- InGaZnO4 in P2/m, N on O's site, with its cations ordered, on the O site with 3 In + 1 Zn neighbours at a mean 2.12 Å, net spin 0 μB at charge +5 and 1 μB at charge +4: r2SCAN (remark: it has rearranged away from the named sites; an unsure charge correction; one charge would lose its carrier to a band; this method missed its lab check) transition level ε(+5/+4) measured from the VBM -0.73 eV, transition level ε(+5/+4) measured down from the CBM 2.52 eV
- a-SiO2 (4.1 OH/nm²), RuO4 adsorbed on a full inhibitor layer of octylphosphonic acid (bound by OctPO3H2 + OH* → PC8H18O3* + H2O; 4.1 per nm²), 1.45 nm² of surface per supercell: transition-state theory on HSE06-D3(BJ)//r²SCAN+rVV10 (remark: not checked against measurements; one patch of a glass that a learned potential made; the slab has a lower form; with estimated vibrations) Arrhenius activation energy for molecular desorption (250 °C) 0.51 eV, log10[k_des,mol (s⁻¹)] at 150 °C 9.3, log10[k_des,mol (s⁻¹)] at 250 °C 10.5, log10[k_des,mol (s⁻¹)] at 350 °C 11.3